Simulation summary

Q: What does HISS+SOC give for a (0001) slab of YF3 in No. 165 (6.9 Å film)?
A: The E_vac − E_CBM is 1.07 eV.

Task: estimate the HSE12s result for a neutral Nb-on-Hg antisite defect (NbHg) in Hg2NbF6 in No. 162 (27-atom cell).
Answer: DOS near E_F (about ±0.4 eV) 0.160 states/eV per atom

Task: estimate the r2SCAN result for a (11-20) slab of CdHg3Te4 in No. 160 (4.6 Å film).
Answer: E_vac − E_CBM 3.58 eV

Q: What does r2SCAN give for WSi7GeC7 in No. 8 (middle pair)?
A: The lattice parameter a is 11.30 Å, the unit-cell parameter b is 6.382 Å, the c-axis length is 11.81 Å and the d_min(Ge–Ge) is 4.589 Å.

Q: What does LDA give for a C substitutional on N (CN) (next to 2 Al, 1 Ga and 1 In) in InGaAl3N5 in No. 8 (1 in 15)?
A: The total spin magnetic moment of the cell is 1 μB and the maximum local spin moment is 0.458 μB.

Q: What does r2SCAN+SOC give for rock salt TaC in No. 225?
A: The DOS near E_F (about ±0.4 eV) is 0.296 states/eV per atom.

Q: What does r2SCAN give for a (110) film of MgZrPd2 (about 9 Å thick)?
A: The vacuum work function is 3.91 eV.

Task: estimate the r2SCAN result for a (110) slab of Ir4Zn5 in No. 139 (11.2 Å film).
Answer: vacuum work function 5.07 eV

Q: What does PBEsol give for a (100) slab of Tl3SeF in No. 11 (15.2 Å film)?
A: The computed E_g^dir is 0.963 eV.

Q: What does HSE06 give for Zr3Se2 in No. 69?
A: The DOS near E_F (about ±0.4 eV) is 0.269 states/eV per atom.

Q: What does HSE06 give for an As substitutional on P (AsP) (site 3 of 4) in Ga2Al3P4Sb in No. 44 (1 in 12)?
A: The computed largest E_g near the Fermi energy is 1.417 eV and the computed energy separation between the highest filled and lowest empty states is 1.417 eV.

Task: estimate the PBEsol result for PrGeSi in No. 74.
Answer: average volume per atom 20.4 Å3/atom

Q: What does AM05 give for an Ag substitutional on Au (AgAu) in Be12Au in No. 139 (1 in 4)?
A: The DOS near E_F (about ±0.4 eV) is 0.245 states/eV per atom.

Q: What does SevenNet-0 (machine-learned potential) give for Sr2MgZn in No. 160?
A: The G_H is 9.00 GPa, the VRH Young's modulus is 24.03 GPa, the elastic stiffness coefficient c11 is 46.22 GPa, the elastic stiffness coefficient c12 is 25.19 GPa, the elastic stiffness coefficient c13 is 16.82 GPa and the elastic stiffness coefficient c33 is 24.50 GPa.

Q: What does PBEsol give for a (100) slab of Cu2GeSSe2 in No. 36 (5.8 Å film)?
A: The IP is 5.10 eV.

Task: estimate the LAK result for CsK3Ag4F12 in No. 89 (remark: doubtful: it includes the strain energy of another functional's geometry).
Answer: formation energy -2.20 eV atom⁻¹

Q: What does r2SCAN-L give for InTeS2 in No. 166?
A: The DOS near E_F (about ±0.2 eV) is 0.354 states/eV per atom and the average Fermi velocity is 5.149 10⁵ m/s.

Q: What does r2SCAN+SOC give for neutral H in an interstitial position (H_i) in LaRuGe in No. 129 (24-atom cell)?
A: The DOS near E_F (about ±0.4 eV) is 0.624 states/eV per atom.

Task: estimate the HSE06 result for Ta2VC2 in R-3m.
Answer: computed VBM–CBM gap 0.00 eV

Q: What does PBEsol give for a (100) film of SrScSn (about 7 Å thick (on the ordered crystal's own axes), with Zr for the outermost Sc)?
A: The vacuum work function is 3.37 eV.

Q: What does DD-r2SCANH give for Cd2HgSe3 in No. 8?
A: The computed largest E_g near the Fermi energy is 1.092 eV and the computed energy separation between the highest filled and lowest empty states is 1.092 eV.

Task: estimate the PBEsol+D3(BJ) result for a Se substitutional on Ga (SeGa) in cubic spinel ZnGa2O4 (1 in 8).
Answer: total spin magnetic moment of the cell 1 μB and maximum local spin moment 0.501 μB

Q: What does SevenNet-0 (machine-learned potential) give for neutral H in an interstitial position (H_i) in La2Zn3MnGe4 in No. 115 (30-atom cell, from the pure elements)?
A: The E_f is 0.02 eV.

Task: estimate the PET-OMat-S (machine-learned potential) result for Mn4CoNi15 in No. 123.
Answer: elastic stiffness coefficient c44 131.0 GPa and Voigt-Reuss-Hill Poisson ratio ν_VRH 0.284